At the transition-state theory on rev-vdW-DF2//r²SCAN+rVV10 level, the reaction Ru(tmm)(CO)3 → Ru(tmm)(CO)2* + CO (Ru(tmm)(CO)3 = tricarbonyl(trimethylenemethane)ruthenium) at a full inhibitor layer of (dimethylamino)trimethylsilane (bound by SiMe3(NMe2) + H* → SiC3H9* + C2H7N; 2.7 per nm²) on a-MoO3 surface (4.1 OH nm⁻²) representing the native oxide of molybdenum (at a gas pressure of 10 Pa, in a 1.46 nm² simulation cell) (remark: not checked against measurements; one patch of a glass that a learned potential made; with estimated vibrations) shows a base-10 logarithm of the per-site net rate in s⁻¹ at 150 °C, assuming no competing reactions of -20.3, a base-10 logarithm of the per-site net rate in s⁻¹ at 250 °C, assuming no competing reactions of -16.5 and a base-10 logarithm of the per-site net rate in s⁻¹ at 350 °C, assuming no competing reactions of -13.9.

At the harmonic transition-state theory on rev-vdW-DF2 level, the dissociation of adsorbed NH2N into adsorbed NHN and H on Ir(211) (remark: this method missed its lab check on barriers) shows a log10(kf/s⁻¹) at 200 °C of 5.8, a log10(kf/s⁻¹) at 300 °C of 6.9, a log10(kf/s⁻¹) at 400 °C of 7.7 and a log10 of the backward rate constant in site⁻¹ s⁻¹ at 300 °C and unit coverages of 3.0.

According to LDA, gadolinium and cerium co-doped monoclinic ZrO2 (P21/c) on 6.25% and 3.12% of cation sites respectively, with 1.56% of O sites vacant for charge compensation (σ = 0, single SQS configuration, Zr29Gd2CeO63) (remark: not checked against measurements) has a ⟨ε∞⟩ of 5.32.

At the HSE06 + Boltzmann transport with a constant relaxation time level, BaAg2As2 in I4/mmm, tetragonal (r2SCAN lattice parameters and atomic positions) (remark: the same calculation in r2SCAN missed its lab check on Hall coefficients for a constant mean free path; the mean Hall coefficient's sign depends on the scattering that is assumed) shows a weak-field ordinary Hall coefficient at 295 K with the magnetic field along the a axis of 30.0 ×10⁻¹⁰ m³/C, an ordinary Hall coefficient R0 in the low-field limit (T = 295 K, H ∥ c, negative for electrons) of 0.392 ×10⁻¹⁰ m³/C and an ordinary Hall coefficient R0 in the weak-field limit at 295 K, averaged over directions (negative for electron-like carriers) of 20.2 ×10⁻¹⁰ m³/C.

At the r²SCAN+rVV10 level, Si(OEt)4 adsorbed on a free sheet of graphene (coverage 0.77 per nm², intact) shows a net atoms-in-molecules (Bader) charge on the adsorbate of -0.01 e and an adsorption-induced work function change of -0.40 eV.

At the rev-vdW-DF2 level, the elementary step SiF2* → SiF* + F* at the Ni/Si-terminated (111) surface of NiSi (remark: not checked against measurements) shows a reaction energy at infinite separation of the adsorbed species of -0.63 eV.

According to PBE0-D3(BJ), gaseous Fe(CO)4(OH2) has a shortest Fe-C bond in the coordination sphere of the central atom of 1.748 angstrom, a longest Fe-C bond length, centre to ligand of 1.796 angstrom, a central-atom-to-ligand Fe-O distance of 2.102 angstrom, an IAO net atomic charge on the central iron atom of 0.56 e and a Bader charge of the central Fe atom of 0.79 e.

At the rev-vdW-DF2 level, adsorbed HNCO on bare Cu(111) (non-dissociative adsorption, θ = 1.14 nm⁻²) shows a shortest adsorbate–surface C–Cu distance of 1.99 angstrom.

At the HISS level, an O vacancy near the interface of amorphous Al2O3 on amorphous In3GaZn2O8 (4.2 Å into the amorphous Al2O3 from interface 1, at a site bonded to 3 Al) (remark: one site in one model; not converged with the cell's size; a lower structure may be missing; the same calculation in HSE06 missed its lab check) shows an effective electron correlation energy, U_eff, of the defect in charge state +1 of -0.26 eV.

According to r²SCAN-D4/SMD//B3LYP-D4, the aqueous cleavage of the Si-O bond of Si(OH)2(O⁻)-OSiH3 (a cluster model of SiO2 in an alkali) by HF2⁻ (1 M etchant, 3 more waters treated explicitly, associative channel) (remark: this method missed its lab check; the change with temperature is unreliable; continuum solvation is poor at so high a charge) has a log10 k (Eyring, per bond, k in s⁻¹, 80 °C, 1 M etchant) of 4.2.

According to ωB97M-V/SMD//B3LYP-D4, the second transition state in the aqueous cleavage of the Ge-F bond of [GeF5-F]²⁻ by water (3 further explicit waters, in pure water, dissociative path; at this point: Ge-O forms) (remark: continuum solvation is poor at so high a charge) has an IAO net charge q(Ge) of the central atom of 1.96 e, a net atomic charge of the leaving F from IAO population analysis of -0.67 e and a Wiberg bond index (WBI) for the incipient Ge–O bond of 0.03.

According to r2SCAN, an oxygen divacancy in rutile GeO2 in P4_2/mnm, tetragonal (lowest-energy configuration for each charge state) (remark: the supercell may bias an open shell's anisotropy; not checked against measurements) has a change in formation energy per unit tensile biaxial strain in the (001) plane for charge state +1 with the Fermi level at the valence band maximum of -228 meV/% and a strain sensitivity of the charged-state formation energy at the VBM, q = +1, uniaxial tensile stress along [100], signed per unit tensile strain of -60 meV/%.

At the HSE06 on r²SCAN+rVV10 geometries level, zb-ZnO:Be with Be on 41.7% of cation sites (σ = 0, single SQS configuration, Zn28Be20O48) (remark: this method missed its lab check) shows a calculated Eg (counting any defect levels) of 3.93 eV.

At the r²SCAN+rVV10 level, (Li, Si)-codoped w-AlN with Li on 8.33% and Si on 16.7% of cation sites (σ = 0, single SQS configuration, Al36Si8Li4N48) (remark: not checked against measurements) shows an a of 3.082 angstrom and a cell parameter c of 4.947 angstrom.

At the LDA level, w-Al0.75Sc0.25N:In with In at 12.5% of cation sites (σ = 0, single SQS configuration, Al30Sc12In6N48) (remark: the same calculation in r2SCAN+rVV10 missed its lab check) shows a squared thickness-mode coupling factor k_t² of 15.2 %.

At the r2SCAN level, O at the coincidence interface of Rh(111) with O-terminated α-quartz SiO2(0001) (most stable interstitial site, solute density one per 0.81 nm², cells matched 13:4 at the surfaces, in-plane twist 13.9°, SiO2 strains -1.5% and -1.5%) (remark: not checked against measurements; an idealized interface, with no sites tried inside the SiO2) shows an E_seg vs. interstitial solute in bulk Rh (E_seg < 0: segregation favored) of -2.04 eV.

According to harmonic transition-state theory on rev-vdW-DF2, Rh(CH2CHCH2)2* + O* -> Rh(CH2CHCH2)(CH2CHCH)* + OH* on Rh (211) (remark: this method missed its lab check on barriers) has a common logarithm of the rate constant of the forward reaction in s⁻¹ per site, at 200 °C and unit coverages of 0.1, a common logarithm of the rate constant of the forward reaction in s⁻¹ per site, at 300 °C and unit coverages of 2.5, a common logarithm of the rate constant of the forward reaction in s⁻¹ per site, at 400 °C and unit coverages of 4.2 and a log10 of the backward rate constant in site⁻¹ s⁻¹ at 300 °C and unit coverages of -1.4.

According to transition-state theory on rev-vdW-DF2//r²SCAN+rVV10, the reaction O-H* + Ru(PhEt)(Et-chd) → O-Ru(PhEt)(Et-chd·H)* (Ru(PhEt)(Et-chd) = (1-ethyl-1,4-cyclohexadiene)(ethylbenzene)ruthenium) at a full inhibitor layer of trimethoxy(propyl)silane (bound by Si(nPr)(OMe)3 + H* → SiC5H13O2* + CH4O; 2.8 per nm²), less one molecule per cell, on amorphous SiO2 with 4.1 OH per nm² (1.45 nm² cell, gas at 10 Pa) (remark: not checked against measurements; from a constrained structure, not a true saddle; one patch of a glass that a learned potential made; the product can fall back, so it assumes a further step that takes 1 s; the slab has a lower form; with estimated vibrations) has a base-10 logarithm of the per-site net rate in s⁻¹ at 150 °C, assuming no competing reactions of -20.8, a base-10 logarithm of the per-site net rate in s⁻¹ at 250 °C, assuming no competing reactions of -19.7 and a base-10 logarithm of the per-site net rate in s⁻¹ at 350 °C, assuming no competing reactions of -19.2.

At the binary-encounter-Bethe (BEB) theory on Hartree-Fock orbitals with an ωB97M-V threshold level, gaseous HfF2Cl2 (name: dichlorodifluorohafnium) (remark: not checked against measurements; Hartree-Fock's electronic state may differ from DFT's) shows a total electron ionization cross section at 200 eV of 8.84 Å², a total electron ionization cross section at 500 eV of 5.44 Å² and a total electron ionization cross section at 1000 eV of 3.36 Å².

According to HSE06, interstitial H near the interface of amorphous HfO2 on amorphous InGa3Zn2O8 (4.9 Å into the amorphous InGa3Zn2O8 from interface 1, bonded to 1 O at charge +1, bonded to 1 Ga + 1 Zn at charge -1) (remark: one site in one model; one charge is only metastable; a charge may be bound only by the small cell; its depth differs with its charge; this method missed its lab check) has a (+1/0) charge transition level above the VBM of amorphous InGa3Zn2O8 of 6.06 eV, an Ec − E(+1/0), amorphous InGa3Zn2O8 of -3.20 eV, a (+1/0) charge transition level above the VBM of amorphous HfO2 of 5.65 eV and an Ec − E(+1/0), amorphous HfO2 of -0.10 eV.

According to DD-RSH-CAM, interstitial Co in cubic SrTiO3 in Pm-3m (remark: a lower state may be missing; the carriers may be the host's own; a charge may not be stable; a further charge may be stable; this method missed its lab check) has a maximum stable charge state of 5 e.

At the r²SCAN+rVV10 level, the reaction Al(CH3)3(g) + H* → Al(CH3)2* + CH4(g) (exchange with a surface group; the molecule's C atom bonds to the surface group's H atom, and the rest of the molecule stays on the surface) at a surface Ga atom on H-covered GaN(0001) (H on three top atoms in four, 1.05 nm² cell) (remark: other bonds change too) shows a zero point energy correction to the activation barrier from the path's start of -0.04 eV, a ZPE contribution to the saddle-point energy relative to the separated reactants of 0.05 eV and a zero-point energy correction to the reaction energy from the separated reactants to the separated products of 0.15 eV.

According to PBEsol on HSE06 geometries, substitutional silver in diamond cubic Si in Fd-3m, cubic (charge 0, spin 1/2, about Cs symmetry, nucleus: Si with 3 Si at 2.33 to 2.35 Å and 1 Ag at 2.47 Å, with the most spin, mean of 2 alike) (remark: not the lowest state that a search found; not HSE06's ground state; may be spin-contaminated; sensitive to the k-mesh) has a spin density integrated over the atom's Voronoi cell of 0.184 electrons.

At the PBEsol level, the Si adatom on a FeB-type HfSi(110) surface whose outermost layer is silicon (surface atoms repositioned to the most stable arrangement identified in the cell of the ideal termination) (remark: not checked against measurements) shows a ΔEf^eff vs. stoichiometric bulk at 300 °C of 0.23 eV.

According to ωB97M-V/C-PCM//B3LYP-D4, the aqueous cleavage of the Si-N bond of Si(NH2)2F-NHSiH3 (a cluster model of silicon nitride) by H3PO4 (no further explicit waters, etchant at 1 mol/L, associative path) (remark: this method missed its lab check; the change with temperature is unreliable; probably overstates the barrier, as another protonated group would leave first; ωB97M-V's Si-N barriers are far below those from measured etch rates) has a log10 k (Eyring, per bond, k in s⁻¹, 80 °C, 1 M etchant) of 6.0 and a log10 k (Eyring, per bond, k in s⁻¹, 160 °C, 1 M etchant) of 7.5.

At the RPBE//rev-vdW-DF2 level, the reaction Ru(CF3C(O)CC(CF3)O)(hfac)(CO)2* → Ru(hfac)(CO)2* + CF3C(O)CC(CF3)O* on Ru(0001) (hfac: hexafluoroacetylacetonate) (remark: this method puts whole depositions too far uphill) shows a reaction energy at infinite separation of the adsorbed species of -0.90 eV.

At the r2SCAN level, an In atom (bonded to 6 O; 3.16 Å from the defect) at interstitial H (charge +1; as a hydroxyl; nearest metals In at 2.5 Å, Ga at 2.5 Å, Zn at 2.5 Å, In at 2.5 Å and In at 3.0 Å) in amorphous InGaZnO4 (remark: such values missed their lab check, which had only other elements; a learned potential made the glass) shows a C_Q (e²qQ/h) of ¹¹⁵In of -99 MHz and a quadrupolar asymmetry of 0.70.

According to r²SCAN + Landauer transport, Ru at the Σ3 (111)[1-10] symmetric tilt grain boundary in bcc Mo (substituting for Mo, 1.45 solute atoms per nm²) (remark: this method missed its lab check on pure metals' clean boundaries; may not be converged) has a change in specific resistance relative to the clean grain boundary of 0.073 fΩ m², a RA product of 0.859 fΩ m², a 1 − T̄ (T̄ = mean electron transmission probability) of 51.0 % and a G/A (Landauer) of 0.5931 ×10¹⁵ S/m².

According to r2SCAN, an O atom (bonded to 1 In, 1 Ga and 2 Zn; 3.82 Å from the defect) at an O vacancy (charge 0; the missing O was bonded to 1 In and 3 Zn; nearest metals In at 1.6 Å, Zn at 1.8 Å, Zn at 2.3 Å, Zn at 2.4 Å and Ga at 3.6 Å) in amorphous In-Ga-Zn-O (In:Ga:Zn = 1:1:2) (remark: such values missed their lab check; a learned potential made the glass) has a ¹⁷O quadrupolar coupling constant C_Q of 2.07 MHz and a quadrupolar asymmetry of 0.87.

According to RPBE ΔSCF on r²SCAN+rVV10 geometries, a C atom (in C5H5; bonded to H and 2 C, and to Ru of the surface; one of 5 alike) of reacted MgCp2 (split into C5H5Mg (on Al and Ru) and C5H5 (on Ru)) on clean RuAl(110) (adsorption density 1.00 nm⁻²) (remark: its lab check passed, but had no case like this; other products may be lower) has a C 1s core-level binding energy relative to EF (calibrated against one experimental peak) of 284.34 eV.

At the PBEsol level, interstitial Ti in diamond-cubic Ge in Fd-3m (in the lowest form on its migration path) (remark: the same calculation in r2SCAN missed its lab check) shows a V_rel (q = +1, EF = VBM) of 14.8 Å3 and a relaxation volume for q = +1, EF at the CBM of 21.9 Å3.

At the HSE06 level, arsenic at an interstitial site in alpha-Si3N4 in P31c, trigonal (remark: a lower state may be missing; this method missed its lab check on levels) shows a zero-phonon energy for hole capture at a centre of charge -1 of 3.41 eV, a dFC (hole capture, initial charge state -1) of 1.12 eV, an average vibrational quantum for hole capture by a center of charge -1 of 67 meV, a S (Huang–Rhys, lower bound) for h⁺ capture at q = -1 of 16.7, a crossing-point barrier for nonradiative multiphonon hole capture by the center in charge state -1 of 1.16 eV and an Eem (radiative h⁺ capture, initial charge -1) of 2.28 eV.